Calculated properties

formula & space group & system & theory & remark & formation energy [eV per atom] & expt. \\
\hline
Sm$_{6}$O$_{6}$TeS$_{2}$ & P-31m, #162 & - & r2SCAN meta-GGA & doubtful: it includes the strain energy of another functional's geometry & -3.1 & - \\
Ti$_{3}$ZnAl & Cmcm, #63 & - & r2SCAN meta-GGA & - & -0.3 & - \\
InBi$_{3}$Te$_{4}$ & I4/mmm, #139 & - & BEEF-vdW & doubtful: it includes the strain energy of another functional's geometry & -0.1 & - \\
Ba$_{4}$Sr$_{4}$Ca$_{5}$ & I4/m, #87 & - & HSE06 hybrid DFT & doubtful: it includes the strain energy of another functional's geometry & 0.0 & - \\
MnCu2Zn6 & C2/m & - & HSE06 hybrid DFT & not the ground state; doubtful: it includes the strain energy of another functional's geometry & 0.0 & - \\
Fe$_{4}$RhPd$_{4}$ & I4/mmm, #139 & - & PET-OMat-S (machine-learned potential) & - & 0.0 & - \\
Al2B6N5P3 & P3m1 & - & r2SCAN+SOC & doubtful: it includes the strain energy of another functional's geometry & -0.6 & - \\
RuCo$_{4}$Al$_{4}$Si & Amm2, #38 & - & r2SCAN meta-GGA & doubtful: it includes the strain energy of another functional's geometry & -0.6 & - \\
NaLiZnTe2 & P3m1 & - & DFT (PBEsol) & - & -0.7 & - \\
Ca$_{2}$LaYGa$_{4}$Si$_{3}$Ge & Cm, #8 & - & MACE-MPA-0 (machine-learned potential) & - & -0.6 & - \\
Sr$_{4}$SeTe$_{3}$ & Cmmm, #65 & - & PET-OMAD-S (machine-learned potential) & - & -1.8 & - \\
Sn$_{3}$GeSi$_{9}$C & Cm, #8 & - & r2SCAN meta-GGA & - & 0.2 & - \\
Ir5Cu2 & Immm & - & PET-OMAD-S (machine-learned potential) & - & 0.1 & - \\
Ca$_{2}$SCl$_{2}$ & R-3m, #166 & two-dimensional crystal, 1-layer & rev-vdW-DF2 & - & -2.5 & - \\
Cd2HgSe2Te & Cm & - & r2SCAN+D3(BJ)-ATM & - & -0.5 & - \\
Sr$_{3}$SSe$_{2}$ & P-3m1, #164 & - & WC & doubtful: it includes the strain energy of another functional's geometry & -2.1 & - \\
Mo$_{2}$SSe$_{2}$Te & Cm, #8 & two-dimensional crystal, 1-layer & PET-OMat-S+D3(BJ) (machine-learned potential) & - & -0.6 & - \\
Nb$_{3}$W$_{5}$Mo$_{8}$ & Cmmm, #65 & - & SevenNet-l3i5 (machine-learned potential) & - & -0.1 & - \\
LaAu & Pnma, #62 & - & SCAN & doubtful: it includes the strain energy of another functional's geometry & -1.1 & - \\
Ta$_{3}$C$_{2}$ & R-3m, #166 & - & HSE06 hybrid DFT & doubtful: it includes the strain energy of another functional's geometry & -0.8 & - \\
Ga$_{3}$NPSb & Imm2, #44 & - & r2SCAN meta-GGA & - & -0.1 & - \\
BaPbTiSnO6 & Pmmm & - & DFT (PBEsol) & - & -2.3 & - \\
Hf$_{5}$Ti$_{3}$Zn$_{2}$ & Amm2, #38 & - & PET-MAD-S 1.6 (machine-learned potential) & - & -0.1 & - \\
V$_{2}$FeS$_{4}$ & C2/m, #12 & - & BLYP & doubtful & -0.8 & - \\
HfCo2Ga & P63/mmc & - & r2SCAN meta-GGA & - & -0.3 & - \\
LiFePb$_{2}$O$_{6}$ & R3, #146 & - & MS-B86bl & doubtful: the cell isn't fully relaxed & -1.0 & - \\
Ta$_{3}$NbV & C2/m, #12 & - & DFT-LDA & doubtful: it includes the strain energy of another functional's geometry & 0.1 & - \\
beta-Mn-type Mo$_{3}$Al$_{2}$C & - & - & MS0 & doubtful: it includes the strain energy of another functional's geometry & -0.1 & - \\
Nb$_{2}$Sn$_{3}$S$_{6}$Se$_{4}$ & Cm, #8 & two-dimensional crystal, 1-layer & r2SCAN+D3(BJ) & - & -0.6 & - \\
wolframite-type NiWO$_{4}$ & - & - & r2SCAN meta-GGA & not the ground state & -2.0 & formation enthalpy -270.9 kcal/mol (298 K) \\
Mo2SSe3 & Pmn21 & - & HSE06 hybrid DFT & doubtful: it includes the strain energy of another functional's geometry & -0.8 & - \\
RbScGeBr$_{6}$ & P312, #149 & - & PET-MAD-S 1.6+D3(BJ) (machine-learned potential) & - & -1.7 & - \\